Calculated properties

crystal	symmetry	system	method	remark	result
Cu5 Ni2 Pt1	Pbam, #55	point defect Ag_{Ni}, site fraction 1/8	DFT (PBEsol)	-	electronic density of states near the Fermi level (within about 0.4 eV) 0.773 states/eV per atom
(110)-oriented Li2 O1 surface	Fm3̄m, #225	film thickness 11.3 Å	hybrid DFT (HSE06)	-	mean NN distance 1.941 Å; film thickness measured between the outermost atomic centers 9.608 Å; smallest interatomic separation 1.902 Å
Cu2 Ge1 Te4 Zn1	I4̄, #82	point defect Cr_{Cu} (site 2 of 2), site fraction 1/8	optPBE-vdW	doubtful: the moment doesn't fit the electron count, so bands are partly filled on this k-mesh	M_tot per cell 4.629 μ_B; maximum local spin moment 3.739 μ_B
Ge2 Ni1 Si2 Ti3	Pm, #6	point defect Ag_{Ni}, site fraction 1/4	hybrid DFT (HSE06)	-	substitution energy 1.56 eV